Calculated properties

Ca$_2$YSbO$_6$ (space group P2$_1$/c) was studied in r²SCAN, where its lattice thermal conductivity along a at 300 K by the Boltzmann equation in r2SCAN equals 3.97 W/(m K), its lattice thermal conductivity along b at 300 K by the Boltzmann equation in r2SCAN equals 4.01 W/(m K), its lattice thermal conductivity along c at 300 K by the Boltzmann equation in r2SCAN equals 4.03 W/(m K), its free path beyond which half of the heat is carried at 300 K by the Boltzmann equation in r2SCAN equals 33.7 nm, its mean lattice thermal conductivity with one isotope of each element at 300 K by the Boltzmann equation in r2SCAN equals 4.13 W/(m K) and its share of the heat-carrying phonons' scattering that is by four-phonon collisions at 300 K by the Boltzmann equation in r2SCAN equals 14.0 %.
Within r²SCAN, Mg$_2$HfO$_4$ (space group C2/m) is found to have a lattice thermal conductivity along a at 300 K by the Boltzmann equation in r2SCAN of 9.51 W/(m K), a lattice thermal conductivity along b at 300 K by the Boltzmann equation in r2SCAN of 17.31 W/(m K), a lattice thermal conductivity along c at 300 K by the Boltzmann equation in r2SCAN of 12.34 W/(m K), a free path beyond which half of the heat is carried at 300 K by the Boltzmann equation in r2SCAN of 108.9 nm, a mean lattice thermal conductivity with one isotope of each element at 300 K by the Boltzmann equation in r2SCAN of 13.55 W/(m K) and a share of the heat-carrying phonons' scattering that is by four-phonon collisions at 300 K by the Boltzmann equation in r2SCAN of 9.2 %.
Within r²SCAN, BeTe (space group F-43m) is found to have a lattice thermal conductivity along a at 300 K by the Boltzmann equation in r2SCAN of 77.25 W/(m K), a lattice thermal conductivity along b at 300 K by the Boltzmann equation in r2SCAN of 77.25 W/(m K), a lattice thermal conductivity along c at 300 K by the Boltzmann equation in r2SCAN of 77.25 W/(m K), a free path beyond which half of the heat is carried at 300 K by the Boltzmann equation in r2SCAN of 161.9 nm, a mean lattice thermal conductivity with one isotope of each element at 300 K by the Boltzmann equation in r2SCAN of 152.78 W/(m K) and a share of the heat-carrying phonons' scattering that is by four-phonon collisions at 300 K by the Boltzmann equation in r2SCAN of 10.0 %.
wolframite-type gallium orthotantalate was studied in r²SCAN, where its lattice thermal conductivity along a at 300 K by the Boltzmann equation in r2SCAN equals 10.03 W/(m K), its lattice thermal conductivity along b at 300 K by the Boltzmann equation in r2SCAN equals 6.99 W/(m K), its lattice thermal conductivity along c at 300 K by the Boltzmann equation in r2SCAN equals 11.75 W/(m K), its free path beyond which half of the heat is carried at 300 K by the Boltzmann equation in r2SCAN equals 38.2 nm, its mean lattice thermal conductivity with one isotope of each element at 300 K by the Boltzmann equation in r2SCAN equals 9.62 W/(m K) and its share of the heat-carrying phonons' scattering that is by four-phonon collisions at 300 K by the Boltzmann equation in r2SCAN equals 3.7 %.
Within r²SCAN, double perovskite Sr$_2$YSbO$_6$ is found to have a lattice thermal conductivity along a at 300 K by the Boltzmann equation in r2SCAN of 3.24 W/(m K), a lattice thermal conductivity along b at 300 K by the Boltzmann equation in r2SCAN of 3.26 W/(m K), a lattice thermal conductivity along c at 300 K by the Boltzmann equation in r2SCAN of 3.42 W/(m K), a free path beyond which half of the heat is carried at 300 K by the Boltzmann equation in r2SCAN of 31.9 nm, a mean lattice thermal conductivity with one isotope of each element at 300 K by the Boltzmann equation in r2SCAN of 3.36 W/(m K) and a share of the heat-carrying phonons' scattering that is by four-phonon collisions at 300 K by the Boltzmann equation in r2SCAN of 9.6 %.
Within r²SCAN, InAlO$_3$ (space group P6$_3$/mmc) is found to have a lattice thermal conductivity along a at 300 K by the Boltzmann equation in r2SCAN of 30.20 W/(m K), a lattice thermal conductivity along b at 300 K by the Boltzmann equation in r2SCAN of 30.20 W/(m K), a lattice thermal conductivity along c at 300 K by the Boltzmann equation in r2SCAN of 26.32 W/(m K), a free path beyond which half of the heat is carried at 300 K by the Boltzmann equation in r2SCAN of 102.3 nm, a mean lattice thermal conductivity with one isotope of each element at 300 K by the Boltzmann equation in r2SCAN of 28.96 W/(m K) and a share of the heat-carrying phonons' scattering that is by four-phonon collisions at 300 K by the Boltzmann equation in r2SCAN of 3.0 %.
Within r²SCAN, LaV3O9 (space group P21/m) is found to have a lattice thermal conductivity along a at 300 K by the Boltzmann equation in r2SCAN of 1.65 W/(m K), a lattice thermal conductivity along b at 300 K by the Boltzmann equation in r2SCAN of 2.78 W/(m K), a lattice thermal conductivity along c at 300 K by the Boltzmann equation in r2SCAN of 1.96 W/(m K), a free path beyond which half of the heat is carried at 300 K by the Boltzmann equation in r2SCAN of 9.2 nm, a mean lattice thermal conductivity with one isotope of each element at 300 K by the Boltzmann equation in r2SCAN of 2.10 W/(m K) and a share of the heat-carrying phonons' scattering that is by four-phonon collisions at 300 K by the Boltzmann equation in r2SCAN of 13.0 %.
Within r²SCAN, BaGa$_2$As$_2$ (space group P2/m) is found to have a lattice thermal conductivity along a at 300 K by the Boltzmann equation in r2SCAN of 2.84 W/(m K), a lattice thermal conductivity along b at 300 K by the Boltzmann equation in r2SCAN of 3.94 W/(m K), a lattice thermal conductivity along c at 300 K by the Boltzmann equation in r2SCAN of 2.66 W/(m K), a free path beyond which half of the heat is carried at 300 K by the Boltzmann equation in r2SCAN of 34.8 nm, a mean lattice thermal conductivity with one isotope of each element at 300 K by the Boltzmann equation in r2SCAN of 3.18 W/(m K) and a share of the heat-carrying phonons' scattering that is by four-phonon collisions at 300 K by the Boltzmann equation in r2SCAN of 5.4 %.
Within r²SCAN, scheelite-type silver pertechnetate (space group I4$_1$/a) is found to have a lattice thermal conductivity along a at 300 K by the Boltzmann equation in r2SCAN of 0.98 W/(m K), a lattice thermal conductivity along b at 300 K by the Boltzmann equation in r2SCAN of 0.98 W/(m K), a lattice thermal conductivity along c at 300 K by the Boltzmann equation in r2SCAN of 0.85 W/(m K), a free path beyond which half of the heat is carried at 300 K by the Boltzmann equation in r2SCAN of 1.7 nm, a mean lattice thermal conductivity with one isotope of each element at 300 K by the Boltzmann equation in r2SCAN of 0.94 W/(m K) and a share of the heat-carrying phonons' scattering that is by four-phonon collisions at 300 K by the Boltzmann equation in r2SCAN of 23.2 %.
Ag$_2$ScAlO$_4$ (space group P-3m1) was studied in r²SCAN, where its lattice thermal conductivity along a at 300 K by the Boltzmann equation in r2SCAN equals 18.24 W/(m K), its lattice thermal conductivity along b at 300 K by the Boltzmann equation in r2SCAN equals 18.24 W/(m K), its lattice thermal conductivity along c at 300 K by the Boltzmann equation in r2SCAN equals 22.47 W/(m K), its free path beyond which half of the heat is carried at 300 K by the Boltzmann equation in r2SCAN equals 32.4 nm, its mean lattice thermal conductivity with one isotope of each element at 300 K by the Boltzmann equation in r2SCAN equals 19.80 W/(m K) and its share of the heat-carrying phonons' scattering that is by four-phonon collisions at 300 K by the Boltzmann equation in r2SCAN equals 13.7 %.
Within r²SCAN, KMgAsO$_4$ (space group R-3) is found to have a lattice thermal conductivity along a at 300 K by the Boltzmann equation in r2SCAN of 5.13 W/(m K), a lattice thermal conductivity along b at 300 K by the Boltzmann equation in r2SCAN of 5.13 W/(m K), a lattice thermal conductivity along c at 300 K by the Boltzmann equation in r2SCAN of 2.45 W/(m K), a free path beyond which half of the heat is carried at 300 K by the Boltzmann equation in r2SCAN of 48.2 nm, a mean lattice thermal conductivity with one isotope of each element at 300 K by the Boltzmann equation in r2SCAN of 4.26 W/(m K) and a share of the heat-carrying phonons' scattering that is by four-phonon collisions at 300 K by the Boltzmann equation in r2SCAN of 9.4 %.
Within r2SCAN+rVV10, CdAlBiTe (space group R3m) is found to have a lattice thermal conductivity along a at 300 K by the Boltzmann equation in r2SCAN of 6.50 W/(m K), a lattice thermal conductivity along b at 300 K by the Boltzmann equation in r2SCAN of 6.50 W/(m K), a lattice thermal conductivity along c at 300 K by the Boltzmann equation in r2SCAN of 5.76 W/(m K), a free path beyond which half of the heat is carried at 300 K by the Boltzmann equation in r2SCAN of 89.5 nm, a mean lattice thermal conductivity with one isotope of each element at 300 K by the Boltzmann equation in r2SCAN of 6.33 W/(m K) and a share of the heat-carrying phonons' scattering that is by four-phonon collisions at 300 K by the Boltzmann equation in r2SCAN of 26.7 %.
wurtzite-derived cadmium germanium nitride was studied in r2SCAN+rVV10, where its lattice thermal conductivity along a at 300 K by the Boltzmann equation in r2SCAN equals 23.55 W/(m K), its lattice thermal conductivity along b at 300 K by the Boltzmann equation in r2SCAN equals 28.87 W/(m K), its lattice thermal conductivity along c at 300 K by the Boltzmann equation in r2SCAN equals 28.12 W/(m K), its free path beyond which half of the heat is carried at 300 K by the Boltzmann equation in r2SCAN equals 489.1 nm, its mean lattice thermal conductivity with one isotope of each element at 300 K by the Boltzmann equation in r2SCAN equals 27.83 W/(m K) and its share of the heat-carrying phonons' scattering that is by four-phonon collisions at 300 K by the Boltzmann equation in r2SCAN equals 5.0 %.
Within r2SCAN+rVV10, Na2ZnGeO4 (space group Pc) is found to have a lattice thermal conductivity along a at 300 K by the Boltzmann equation in r2SCAN of 6.63 W/(m K), a lattice thermal conductivity along b at 300 K by the Boltzmann equation in r2SCAN of 4.97 W/(m K), a lattice thermal conductivity along c at 300 K by the Boltzmann equation in r2SCAN of 7.40 W/(m K), a free path beyond which half of the heat is carried at 300 K by the Boltzmann equation in r2SCAN of 55.1 nm, a mean lattice thermal conductivity with one isotope of each element at 300 K by the Boltzmann equation in r2SCAN of 6.43 W/(m K) and a share of the heat-carrying phonons' scattering that is by four-phonon collisions at 300 K by the Boltzmann equation in r2SCAN of 10.2 %.
Hg$_2$BeTe$_3$ (space group Cmc2$_1$) was studied in r²SCAN, where its lattice thermal conductivity along a at 300 K by the Boltzmann equation in r2SCAN equals 0.64 W/(m K), its lattice thermal conductivity along b at 300 K by the Boltzmann equation in r2SCAN equals 0.73 W/(m K), its lattice thermal conductivity along c at 300 K by the Boltzmann equation in r2SCAN equals 0.83 W/(m K), its free path beyond which half of the heat is carried at 300 K by the Boltzmann equation in r2SCAN equals 67.3 nm, its mean lattice thermal conductivity with one isotope of each element at 300 K by the Boltzmann equation in r2SCAN equals 0.73 W/(m K) and its share of the heat-carrying phonons' scattering that is by four-phonon collisions at 300 K by the Boltzmann equation in r2SCAN equals 28.3 %.
Within r²SCAN, aragonite-type lanthanum orthoborate is found to have a lattice thermal conductivity along a at 300 K by the Boltzmann equation in r2SCAN of 4.08 W/(m K), a lattice thermal conductivity along b at 300 K by the Boltzmann equation in r2SCAN of 4.07 W/(m K), a lattice thermal conductivity along c at 300 K by the Boltzmann equation in r2SCAN of 4.11 W/(m K), a free path beyond which half of the heat is carried at 300 K by the Boltzmann equation in r2SCAN of 16.7 nm, a mean lattice thermal conductivity with one isotope of each element at 300 K by the Boltzmann equation in r2SCAN of 4.48 W/(m K) and a share of the heat-carrying phonons' scattering that is by four-phonon collisions at 300 K by the Boltzmann equation in r2SCAN of 6.7 %.